Computed values

formula; system; method; remark; nuclear quadrupole coupling constant C_Q of ⁷¹Ga [MHz]; η_Q
amorphous gallium zinc oxide with an atomic Ga:Zn ratio of 2:1; "Ga atom (with a share of the trapped electrons; neighbours O at 1.90, 1.98, 2.03 and 2.18 Å; nearest metal Ga at 2.53 Å; 1.55 Å from the defect) at an O vacancy with one H 2.6 Å away (charge -1; as H on metal; the missing O was bonded to 3 Ga; the metals nearest to the vacant site are Ga at 1.4 Å, Ga at 1.6 Å, Ga at 2.2 Å, Ga at 3.4 Å and Zn at 3.4 Å)"; HSE06 on r2SCAN geometries; "such values missed their lab check; a learned potential made the glass; metals trap two of the electrons"; -18.6; 0.49